RPBE on rescaled rev-vdW-DF2 geometries run on interstitial H in the W(110) subsurface, areal hydrogen concentration 1.8 nm⁻², lowest-energy configuration with the atom 2.15–4.3 Å below the surface (remark: the same calculation in rev-vdW-DF2 missed its lab check on pure metals) finished: E_abs = E(host + H) − E(host) − ½ E(H2, gas) = 1.06 eV, energy with respect to surface-adsorbed H = 1.67 eV
rev-vdW-DF2//r2SCAN+rVV10 run on amorphous Al2O3 with 7.2 OH per nm², tetrakis(dimethylamido)titanium adsorbed, 1.11 nm² cell (remark: not checked against measurements; one patch of a glass that a learned potential made; the slab has a lower form) finished: E_ads of the molecule (negative = bound) = -1.35 eV
HSE06 ΔSCF on r2SCAN geometries run on amorphous InGaZnO4 of low density (4.75 g/cm³), In atom (with a share of the trapped electrons; neighbours O at 2.12, 2.17 and 2.63 Å; nearest metal Zn at 2.73 Å; 2.98 Å from the defect) at interstitial H (charge -1; as a hydroxyl; nearest metals In at 2.5 Å, Zn at 2.5 Å, In at 2.8 Å, Ga at 2.9 Å and In at 3.0 Å) (remark: not checked against measurements; a learned potential made the glass; metals trap two of the electrons, and in HSE06 such forms are almost never as stable as charge +1; without the cell's charged background, about 0.2 eV higher per unit of positive charge) finished: E_B(In 3d) − ⟨E_B(In 3d, defect-free film)⟩ = -0.26 eV
rev-vdW-DF2 run on interstitial nitrogen just below the silicon-terminated (011) surface of IrSi, axes b < a < c, 1.3 N atoms/nm², most stable site up to 2.15 Å deep (remark: this method missed its lab check on pure metals) finished: ΔE_abs for NH3(g) → N(abs) + 3/2 H2(g) (negative if exothermic) = 2.66 eV, energy with respect to surface-adsorbed N = 1.20 eV
PBEsol ΔSCF on HSE06 geometries run on amorphous SiO2 with an amorphous HfO2 overlayer, Si atom (bonded to 3 O at 1.63 to 1.71 Å and 1 Ti at 2.67 Å; bonded to the added Ti; 1.3 Å into the amorphous SiO2 from the interface) at Ti on Hf's site (charge -3; spin moment 1 μB; at the interface) in a stack (remark: atoms' shifts narrowly missed their lab check; one small model of the interface; the mean of any spin-split line; includes a wider rearrangement of the stack; atoms move off their sites; the frozen core made Si's shifts 12% too large in test molecules) finished: ΔE_B(Si 2p) referenced to the average line position inside the a-SiO2 layer without the defect = -1.94 eV
PBE0-D3(BJ)/SMD//B3LYP-D4 run on aqueous reaction with reactants H2O and AlCl2(AsH2)(H2O) and products AsH3 and AlCl2(OH)(H2O), pure water as a continuum only, non-dissociated solutes at 1 mol/L (remark: checked against only a few measurements) finished: change in Gibbs energy on reaction at 25 °C = -67.8 kJ mol⁻¹
DFT (r2SCAN) run on Mg located at the Σ7 (321)[-111] symmetrical tilt grain boundary in body-centred cubic Mo, solute coverage of one atom per 0.93 nm² (remark: this method missed its lab check) finished: segregation energy at the most stable site, relative to a substitutional site in bulk Mo (negative = favorable segregation) = -0.50 eV
PBEsol ΔSCF on r2SCAN+rVV10 geometries run on α-cristobalite SiO2(101) surface with 4.9 single silanol groups per nm², Br atom (bonded to B; accepting an H bond from O; one of 3 alike) of intact adsorbed BBr3, adsorption density 0.61 nm⁻² (remark: not checked against measurements) finished: Br 3d5/2 core-level shift with respect to B-bound Br in gaseous BBr3 = -1.65 eV
ωB97M-V/SMD//B3LYP-D4 run on aqueous cleavage of the Si-O bond of SiF2-O in the ring SiF2O(SiH2O)4 (a cluster model of SiO2) by HF, with 3 extra explicit water molecules and 1 M etchant, via an associative route (remark: this method missed its lab check) finished: electronic energy ΔE of the prereaction complex referenced to the free reactants = -33.0 kJ mol⁻¹, relative electronic energy of TS1 (Si–F formation and H transfer, separated reactants set to zero) = -22.9 kJ mol⁻¹, electronic energy of INT (adduct) relative to infinitely separated reactants = -56.6 kJ mol⁻¹, electronic energy of TS2 (Si-O bond cleavage and H transfer) relative to the separated reactants = -23.4 kJ mol⁻¹, electronic energy of the post-reaction complex with respect to the separated reactants = -43.0 kJ mol⁻¹
B2GP-PLYP-D3(BJ)//ωB97X-D3(BJ) run on gas-phase ion-pair process e⁻ + Rh(CO)3(NO) → Rh(CO)3⁺ + NO⁻ + e⁻ (remark: not checked against measurements) finished: thermochemical threshold E_th(0 K) = 9.88 eV
ωB97M-V//ωB97X-D3(BJ) run on gaseous InCl2(OH), name: dichloro(hydroxo)indium finished: change in cation energy upon geometry optimization from the neutral structure = -1.01 eV, E(anion//anion) − E(anion//neutral) = -1.24 eV
r2SCAN with half a core hole run on amorphous In2O3, O atom (neighbours In at 2.07 Å (which has 4 O), In at 2.13 Å (4 O), In at 2.26 Å (5 O), In at 2.29 Å (5 O); 3.95 Å from the defect) at an O vacancy (charge +2; the missing O was bonded to 4 In; nearest metals In at 2.2 Å, In at 2.3 Å, In at 2.3 Å, In at 2.7 Å and In at 3.6 Å), 1 eV broadening, energy scale calibrated to ZnO's measured peak (remark: such values missed their lab check; a learned potential made the glass; includes a lasting rearrangement of the glass) finished: photon energy at which the O K-edge absorption cross section first reaches 0.25 Mb = 531.55 eV, centroid energy of the O K-edge absorption spectrum between 528 and 548 eV = 538.14 eV, O K-edge XAS peak position (1st of 2 peaks) = 533.5 eV, energy position of oxygen K-edge XANES peak 2 of 2 = 538.2 eV
RPBE + dilute-defect thermodynamics run on Pd2Si (No. 189), interstitial Si (Si_i) (remark: not checked against measurements; the crystal distorts easily, so it may depend on the cell; a host atom left its site as it relaxed; may not be converged with the cell's size; may depend on the cell's size) finished: low-temperature effective formation energy at exact stoichiometry = 0.67 eV
r2SCAN+rVV10 run on zinc blende AlN doped with 4.17% Dy on the cation sites, 0 GPa, Al46Dy2N48 quasirandom supercell, single configuration (remark: not checked against measurements) finished: relative energy (wurtzite phase = 0) = 54.8 meV per formula unit
LAK on r2SCAN geometries run on amorphous multicomponent oxide with In, Ga and Zn cations in a mole ratio of 5:1:6, O atom (neighbours Zn at 1.95 Å (which has 4 O), In at 2.14 Å (5 O), In at 2.14 Å (4 O); 2.79 Å from the defect) at an O vacancy holding one H (charge 0; as H on metal; the missing O was bonded to 3 In and 1 Zn; nearest metals Zn at 1.9 Å, In at 2.5 Å, Zn at 2.6 Å, In at 2.6 Å and In at 2.8 Å) (remark: not checked against measurements; a learned potential made the glass; the structure isn't a minimum in HSE06; it may ionize in a larger cell; this form is never the stable one in HSE06) finished: A_iso(¹⁷O) = -54.3 MHz, principal ¹⁷O HFCC (smallest in magnitude) = -41.7 MHz, oxygen-17 principal hyperfine parameter A of intermediate magnitude = -42.2 MHz, ¹⁷O hyperfine principal value (largest in magnitude) = -79.0 MHz
harmonic transition-state theory on rev-vdW-DF2 run on bond scission of adsorbed CHCH(O)CHC that gives CCHCH(C)O* and H* on iridium (111) (remark: this method missed its lab check on barriers) finished: lg(k_fwd/s⁻¹) at 200 °C = 8.2, lg(k_fwd/s⁻¹) at 300 °C = 9.1, lg(k_fwd/s⁻¹) at 400 °C = 9.7, log10 of the reverse reaction rate per site in s⁻¹ at unit coverages and 300 °C = 8.0